First-principles data

1. spinel Cr2MnO4, (1 0 0) slab, terminated by half a plane of Mn over 2 O: r²SCAN+U unoccupied surface-state position below the conduction band edge 0.58 eV, half the trace of the surface stress tensor (tensile positive) 2.0 N/m